First-principles data

O9P2Sr2V [Cc, #9], (010) facet, outermost layer 2 O, subsurface Sr and P / r2SCAN+U / onset of empty surface states below the bulk CB edge: 0.16 eV / mean in-plane tensile surface stress: 1.1 N/m
hexagonal GeMn3, Cu as a dilute alloying solute / r²SCAN (remark: it replaces Ge; with a chemical potential of -0.48 eV for the replaced atom) / solution energy E_sol (elemental solute reference): 0.15 eV
Ge2O6Sn [C2/c, #15], (11-1) facet, outermost layer O, subsurface Ge, from the bulk band edges / HSE / electron affinity (EA): 5.61 eV
CuC3NH4I [P-1, #2] / r2SCAN+rVV10 / electron affinity of the monolayer: 3.51 eV / monolayer thickness excluding van der Waals radii: 5.29 Å / interlayer d-spacing of the bulk: 6.64 Å / d_min (interlayer, atom to atom): 2.41 Å
α-Bi2Te3, Cr incorporated on the Bi sublattice / r2SCAN+rVV10 with HSE06 band edges / number of unpaired electrons in the 0 charge state: 3 / number of unpaired electrons in the -1 charge state: 4
copper tin iridium sulfide (CuSnIrS4) [Imma, #74], (101) facet, outermost layer half a plane of Sn, subsurface Cu / r²SCAN / γ_surf: 0.52 J/m²
indium gallium zinc oxide (InGaZnO4) [P2/m, #10], O-site vacancy neighboring a Zn-site vacancy, chemically ordered alloy / HSE (remark: the host may rearrange around v_Zn(0)) / binding energy (isolated defects minus complex) for neutral pair from neutral constituents: 4.70 eV
BiScTe3 [R3m], Zr on Sc's site / r2SCAN+rVV10 with HSE06 band edges / number of unpaired electrons in the +1 charge state: 0.00 / number of unpaired electrons in the 0 charge state: 1